α-cristobalite SiO2(101) with 4.9 single silanols per nm², reaction O-H* + Cu(hfac)2 → O-Cu(hfac)* + Hhfac (first ligand exchange), 1.63 nm² cell by rev-vdW-DF2//r²SCAN+rVV10 (remark: not checked against measurements) -> adsorption energy before reaction (negative if bound) -1.03 eV, reaction energy (from the separated reactants to the separated products) 0.40 eV, reaction energy (from the separated reactants to the adsorbed products, before desorption) -0.24 eV, desorption energy of the gaseous product 0.64 eV